DFT results

Sc<sub>2</sub>Si<sub>2</sub>O<sub>7</sub> (111) covered by Sn (100) by r²SCAN+rVV10 with HSE06 band edges → electron barrier 2.21 eV
AlP (110) (F-43m)/SrN<sub>6</sub> (001) (Fddd) by r²SCAN+rVV10 → work of separation 0.78 J/m², shortest distance across 1.97 Å, interface dipole 0.52 eV
Mo<sub>x</sub>W<sub>1−x</sub>S<sub>2</sub> (x = 0.25)/ZrSeS bilayer by r²SCAN+rVV10 with HSE06 band edges → electron barrier from the lower sheet into the upper 0.921 eV
Cmc21 Cs2S3(010) on P2/c ScNbO4(110) by r²SCAN+rVV10 → work of separation 0.53 J/m², shortest distance across 2.61 Å, interface dipole -1.54 eV